Simulation summary

1. rutile (TiO₂), vanadium replacing titanium, charge -1, spin 1, about D2h symmetry, nucleus: Ti with 6 O at 1.92 to 2.02 Å, 3.54 Å from the atom with the most spin, mean of 4 alike: r2SCAN on HSE06 geometries (remark: hardly checked against measurements for such a metal; in a test radical the isotropic part was over 25% off the all-electron value) isotropic part of the ⁴⁷Ti hyperfine tensor -0.93 MHz, ⁴⁷Ti anisotropic hyperfine coupling b (A∥ = a + 2b) -0.24 MHz
2. antiferrodistortive SrTiO₃, cobalt replacing titanium (Co_Ti), charge -1, spin 2, about C1 symmetry, nucleus: Ti with 6 O at 1.87 to 2.06 Å, 3.88 Å from the atom with the most spin: r2SCAN on HSE06 geometries (remark: hardly checked against measurements for such a metal; the ground state is unsure; some of the distortion may be the host's own; in a test radical the isotropic part was over 25% off the all-electron value) isotropic part of the ⁴⁷Ti hyperfine tensor -1.95 MHz, ⁴⁷Ti anisotropic hyperfine coupling b (A∥ = a + 2b) -0.28 MHz